r2SCAN gives Cs$_{2}$SnHgBr$_{6}$ (space group R$\bar{3}$) a harmonic average of the effective mass of holes over crystal directions of 0.445 mₑ.

BEEF-vdW gives the point defect In$_\text{Ru}$ in orthorhombic ruthenium diboride (1 in 8) (remark: doubtful: it includes the strain energy of another functional's geometry) a substitution energy E$_{sub}$ of 5.07 eV.

r²SCAN+D3(BJ) gives a free-standing 2D crystal of Zr$_{3}$S$_{2}$Se$_{4}$ (space group C2/m) (3 layers) a harmonic average of the effective mass of holes over crystal directions of 0.213 mₑ.

AM05 predicts that the point defect V$_\text{Sn}^{0}$ (next to 1 Ge, 1 Si and 2 Sn) in Sn$_{3}$Ge$_{2}$Si$_{7}$ (space group Cm) (36-atom cell, from the pure elements) (remark: doubtful: it includes the strain energy of another functional's geometry) has an E$_{form}$ of 0.88 eV.

HSE06 gives the point defect Sr$_\text{Rb}$ in RbMgH$_{2}$F (space group P4/mmm) (1 in 8) a calculated largest energy gap near the Fermi level of 3.635 eV and a calculated energy of the lowest unoccupied state relative to the highest occupied state of 0.000 eV.

BEEF-vdW predicts that the NiAgAl$_{3}$(11$\bar{2}$0) surface (space group R3m) (5.7 Å film) (remark: doubtful: it includes the strain energy of another functional's geometry) has a surface energy of 1.15 J m⁻².

PBEsol predicts that Bi substituting for V in V2AlC MAX phase (space group P63/mmc) (1 in 16) has a N(E) within ~0.4 eV of E$_{F}$ of 0.588 states/eV per atom.

HSE06 predicts that V4AuAsN2 (space group P-6m2) has a N(E) within ~0.2 eV of E$_{F}$ of 0.552 states/eV per atom.

r²SCAN+D4 gives the Cd$_{2}$ZnTe$_{3}$(100) surface (space group C2) (20.2 Å film) a surface energy of 0.37 J m⁻².

DD-r²SCANH predicts that a neutral Zn vacancy (site 5 of 5) in CdZn5SSe5 (space group Cm) (36-atom cell) (remark: doubtful: the k-mesh, or the interpolation on it, may be too coarse) has a total spin moment m$_{s}$ of the cell of 2 μ_B and a largest local spin magnetic moment μ$_{spin}$ of 0.230 μ_B.

MACE-MPA-0 (machine-learned potential) predicts that Na$_{4}$NpO$_{5}$ (space group I4/m) has a c$_{44}$ of 41.82 GPa, a ν$_{VRH}$ of 0.248, a longitudinal wave speed c$_{L}$ in a polycrystal of 4.137 km/s, a transverse wave speed c$_{T}$ in a polycrystalline solid of 2.394 km/s and a θ$_{D}$ from the mean sound velocity of 329.6 K.

r²SCAN+rVV10 gives the double perovskite barium calcium tungsten oxide(110) surface (space group Fm$\bar{3}$m) (11.8 Å film) an ionisation energy of 5.31 eV.

HSE06 predicts that Rb$_{2}$In$_{2}$As$_{2}$O (space group C2/m) has a calculated largest energy gap near the Fermi level of 1.554 eV and a calculated energy of the lowest unoccupied state relative to the highest occupied state of 1.554 eV.

r²SCAN+D4+SOC gives InGa$_{2}$P$_{2}$Sb (space group Cm) a conduction-band effective mass of 0.08 mₑ.

PBEsol predicts that the point defect Zn$_\text{Mg}$ (site 2 of 5) in Mg$_{15}$Mn (space group P$\bar{6}$m2) (1 in 30) has a N(E) within ~0.4 eV of E$_{F}$ of 0.472 states/eV per atom, a DOS spin polarization near E$_{F}$ of -19.28 %, a total spin moment m$_{s}$ of the cell of 7.247 μ_B and a largest local spin magnetic moment μ$_{spin}$ of 3.855 μ_B.

MEAM (force field) gives Fe3CoNi3 (space group R3m) (remark: without LO-TO splitting) an ω$_{max}$(Γ) of 280 1/cm.

HSE06 predicts that Rh substituting for Si in B20 CoSi (space group P213) (1 in 16) has a calculated energy of the lowest unoccupied state relative to the highest occupied state of 0.000 eV.

PET-OMat-S (machine-learned potential) gives a neutral Co vacancy in ScRhCoIn (space group F-43m) (32-atom cell, from the pure elements) an E$_{form}$ of 0.25 eV.

mBEEF predicts that ScZrRuFe (space group F-43m) (remark: doubtful: it includes the strain energy of another functional's geometry) has a ΔH$_{f}$ of -0.42 eV per atom.

SOGGA gives Cd$_{2}$Hg$_{2}$ZnS$_{5}$ (space group Cm) a conduction-band effective mass of 0.06 mₑ.

r2SCAN predicts that the Sn$_{2}$Si$_{3}$C$_{4}$Ge(010) surface (space group Imm2) (6.9 Å film) has an average nearest-neighbor distance ⟨d$_{NN}$⟩ of 1.985 Å, a film thickness t from the outermost nuclear positions of 7.321 Å and a shortest interatomic contact of 1.804 Å.

PET-MAD-S 1.6 (machine-learned potential) predicts that Ba$_{2}$Pt$_{3}$Zn$_{6}$ (space group P$\bar{6}$2m) has a ΔH$_{f}$ of -0.53 eV per atom.

HSE06 predicts that the point defect Ge$_\text{Ga}$ in Li$_{2}$InGaS$_{4}$ (space group I$\bar{4}$) (1 in 4) has a calculated largest energy gap near the Fermi level of 2.480 eV and a calculated energy of the lowest unoccupied state relative to the highest occupied state of 0.000 eV.

PET-OMat-S (machine-learned potential) gives the (11-20) surface of CoNi (space group P-6m2) (6.1 Å film) a surface energy of 2.51 J m⁻².